Computed values

Task: estimate the LDA result for Cu2Sb-type MnAlGe ([100] axis strained uniaxially by +0.5%).
Answer: magnetic moment per atom 0.66 μB/atom
Experimentally, unstrained MnAlGe (Cu2Sb type, P4/nmm) has a saturation moment per atom of 0.567 μB.

Task: estimate the vdW-DF2 result for Hf2ZrNbS8 (P3m1, #156) ([1-100] axis strained uniaxially by -1.6%).
Answer: DOS within ~0.4 eV of EF 0.233 states/eV per atom

Q: What does rVV10 give for Cu2ZrS3 (P21/m, #11) (remark: doubtful)?
A: The directionally averaged hole effective mass (harmonic mean) is 1.145 m_e.

Q: What does PET-OMAD-S (machine-learned potential) give for Mg2ZnBN3 (P63/mmc, #194)?
A: The volume is 12.1 Å3/atom.

Task: estimate the r²SCAN result for NiMn2NbO6 (P1, #1).
Answer: transverse sound velocity vt of the polycrystalline aggregate 3.454 km s⁻¹ and Debye temperature from elastic constants 521.9 K

Q: What does PET-OMat-S (machine-learned potential) give for Ni3Co4Ga (P4/mmm, #123)?
A: The incompressibility is 176 GPa.

Q: What does MS0 give for Hf3Ru2Ni (I4/mmm, #139) (ordered I4/mmm structure with 67% unlike-atom pairs) (remark: doubtful: it includes the strain energy of another functional's geometry)?
A: The energy relative to the P4/mmm ordering is 17.32 meV atom⁻¹.

Task: estimate the evGW0@r²SCAN result for MgZnSeTe (R3m, #160).
Answer: calculated energy gap 2.10 eV

Task: estimate the HSE06+D3(BJ) result for 1T-NbSe2 (+2.4% axial strain along [11-20] at fixed cross-section).
Answer: calculated energy gap 0.00 eV
Measurements on unstrained NbSe2 (P63/mmc) find a band gap of 0 eV (a metal, no gap).

Q: What does r²SCAN0 give for Lu2NbVO8 (I-4m2, #119)?
A: The calculated energy gap is 6.08 eV.

Q: What does r²SCAN give for Pt5Ag3 (Amm2, #38)?
A: The E_f is -0.04 eV/atom.

Task: estimate the r²SCAN result for Cu2ZnSnSe2Te2 (C2, #5).
Answer: volume 25.8 Å3/atom

Q: What does vdW-DF-cx give for CN (F-43m, #216)?
A: The DOS within ~0.2 eV of EF is 0.600 states/eV per atom and the avg. Fermi velocity vF is 6.010 10⁵ m/s.

Task: estimate the r²SCAN result for HfTi2PdNi3As4 (Pm, #6).
Answer: incompressibility 147 GPa

Q: What does MS0 give for Cs2CdSe2 (Ibam, #72)?
A: The calculated direct gap Eg,dir is 2.556 eV.

Task: estimate the HSE06 result for WRuCo4 (F-43m).
Answer: DOS within ~0.2 eV of EF 0.345 states/eV per atom, spin polarization P close to the Fermi level -74.79 % and highest spin magnetic moment among all atomic sites 2.013 μ_B